Computed values

HSE06 gives a polar-face SiO$_2$/4H-SiC structure with one Si atom near the interface replaced by C (d = 3.8 Å into 4H-SiC, interface 2: SiO$_2$/C-face 4H-SiC(000$\bar{1}$)) (remark: one site in one model; one charge is only metastable; its depth differs with its charge; this method missed its lab check) a transition level above valence band of 4H-SiC (+1/0) of -0.30 eV.

r²SCAN ΔSCF on r²SCAN+rVV10 geometries predicts that a surface O atom (bonded to 2 Al; 2.7 Å below the adsorbate-free surface's top heavy atom) beside reacted OH (turned into H2O (with H from the slab, on Al)) on amorphous Al$_2$O$_3$ with a surface OH density of 7.2 nm⁻² (surface coverage 0.90 nm⁻²) (remark: its lab check passed, but had no case like this; one small patch, and a learned potential made the glass; the surface is metastable, as it has a lower form; other products may be lower; about the mean of a spin-split line) has an initial-state part of the O 1s shift (relative to the substrate's own line) of 1.21 eV.

harmonic transition-state theory on optB88-vdW//rev-vdW-DF2 gives the reaction SiHC(CH3)(NCH3)2* → Me-amd* + SiH* on Ni(111) (Me-amd: N,N'-dimethylacetamidinate) (remark: the same calculation in rev-vdW-DF2 missed its lab check on barriers) a log10 of the forward rate constant in s⁻¹ (200 °C) of 12.7, a log10 of the forward rate constant in s⁻¹ (300 °C) of 12.7, a log10 of the forward rate constant in s⁻¹ (400 °C) of 12.7 and a log10 of the backward rate constant in s⁻¹ (300 °C, per site at unit coverages) of -1.9.

ωB97M-V//r²SCAN+rVV10 gives BCl$_3$ on an initially clean, non-crystalline HfO$_2$ surface (molecular adsorption, coverage 0.84 nm⁻²) (remark: not checked against measurements; one small patch, and a learned potential made the glass; at best metastable, as a reacted form is lower in r2SCAN+rVV10) an adsorption energy (negative if bound) of -2.39 eV.

r²SCAN+rVV10 gives calcium- and hafnium-codoped wurtzite AlN, with 16.7% and 16.7% of cation sites occupied, respectively (Al$_{32}$Ca$_8$Hf$_8$N$_{48}$ SQS (one configuration), (0001) film strained biaxially by -1%, homogeneous +P to -P or reverse switching through the layered hexagonal structure) (remark: this method missed its lab check; real films switch at far lower fields) an intrinsic coercive field from the path's steepest slope (forward) of 31.6 MV/cm and an intrinsic coercive field from the path's steepest slope (backward) of 31.8 MV/cm.

G0W0@ωB97X-D3(BJ)//ωB97X-D3(BJ) gives gaseous MoO(NH2)2 (name: diamidooxomolybdenum) (remark: not checked against measurements; a ground state's spin is unsure) a binding energy of occupied level 1 (counted from the highest, with levels of like energy grouped) of 7.0 eV, a binding energy of occupied level 2 (counted from the highest, with levels of like energy grouped) of 10.3 eV, a binding energy of occupied level 3 (counted from the highest, with levels of like energy grouped) of 11.0 eV, a binding energy of occupied level 4 (counted from the highest, with levels of like energy grouped) of 11.8 eV, a binding energy of occupied level 5 (counted from the highest, with levels of like energy grouped) of 12.7 eV and a binding energy of occupied level 6 (counted from the highest, with levels of like energy grouped) of 12.9 eV.

r²SCAN-D4//ωB97X-D3(BJ) predicts that the gas-phase oxidative addition Ir(hfac)(CO)2 + N2H4 → Ir(hfac)(NH2)2(CO)2 (hfac: hexafluoroacetylacetonate) (remark: the same calculation in ωB97M-V missed its lab check on transition metals' reaction enthalpies) has a reaction enthalpy at 298 K of -53.2 kJ/mol.

HSE06 gives the v$_\text{As}$–Si$_\text{As}$ pair in ZB GaAs (charge -1, spin 1/2, about C1 symmetry, nucleus: Ga with 3 As at 2.50 to 2.62 Å and 1 Ga at 2.90 Å, 3.58 Å from the atom with the most spin) (remark: this charge is never the stable one; rough, as it's sensitive to the k-mesh; the isotropic part lacks core polarization) an isotropic ⁶⁹Ga hyperfine coupling a of 230 MHz and an axial ⁶⁹Ga hyperfine coupling b (A∥ = a + 2b) of 8.07 MHz.